RbPO3 in P21/c, (001) surface, 12.0 Å film by HSE06 -> theoretical lowest direct band-gap energy E_dir 6.463 eV
MgTaRh₂(110) surface in P4/mmm, 4.3 Å film by HSEsol+SOC -> theoretical bandgap energy 0.00 eV
MgGa₅ in C2/m, neutral interstitial B atom, 36-atom cell by PBEsol -> density of states within about 0.4 eV of the Fermi energy 0.365 states/eV per atom
WC-type hafnium monosulfide by MGGAC -> density of states within about 0.4 eV of the Fermi energy 0.078 states/eV per atom
YPd₂Sn(110) surface in Fm3̄m, 9.5 Å film by PET-OMat-S (machine-learned potential) -> surface energy γ 0.87 J m⁻²
CsRbOsO₄ in I4̄ by PBEsol -> volume 26.3 Å3/atom
Ti2Rh3, (001) film, about 8 Å thick by PBEsol -> a 3.105 Å, average nearest-neighbor distance ⟨d_NN⟩ 2.551 Å, thickness between the outermost atoms 5.617 Å
VW₄Si₁₀(010) surface in Fmmm, 7.8 Å film by PBEsol -> surface energy γ 2.70 J m⁻²
Hf₂PdCu₂ in P4/mbm, Ag substituting for Pd, 1 in 6 by HSE12s -> density of states within about 0.4 eV of the Fermi energy 0.668 states/eV per atom
LaZrPd₂(110) surface in P4/mmm, 9.5 Å film by HSE06 -> work function φ 3.01 eV
In2PSb in P-3m1, (10-10) surface, 6.9 Å film by PBEsol+D3(BJ) (remark: doubtful: it includes the strain energy of another functional's geometry) -> surface energy γ 0.89 J m⁻²
Cr₂Ta₂C₃ in P1̄, W substituting for Ta, 1 in 10 by LDA -> density of states within about 0.4 eV of the Fermi energy 0.528 states/eV per atom
CrRh₆Sn in P4/mmm, neutral interstitial C atom, 32-atom cell by PBEsol (remark: doubtful) -> cell spin magnetic moment 2.845 Bohr magnetons
VMn₂Se₃ in Pm, neutral Se vacancy (next to 2 Mn and 2 V), 24-atom cell, from the pure elements by r²SCAN+rVV10 (remark: doubtful: it includes the strain energy of another functional's geometry) -> defect formation enthalpy ΔH_f 3.31 eV
RhCo₄Ga₅ in P4/mmm, neutral Rh vacancy, 40-atom cell by PBEsol -> density of states within about 0.4 eV of the Fermi energy 0.556 states/eV per atom, spin polarization around the Fermi energy 7.25 %, cell spin magnetic moment 2.928 Bohr magnetons, max. atomic spin moment m_s 0.379 Bohr magnetons
MgCd₂Zn₃Se₆ in Cm, Cl substituting for Se (next to 3 Cd and 1 Zn), 16.7% Cl by r2SCAN -> a 15.57 Å, unit-cell edge length b 4.082 Å, c-axis length 9.809 Å, mean dopant–neighbour distance over the 4 closest atoms 2.700 Å, change in average atomic volume 0.909 %